[SCAN] tetragonal BaMgO2 (P4/nmm, #129): computed minimum direct band gap = 3.330 eV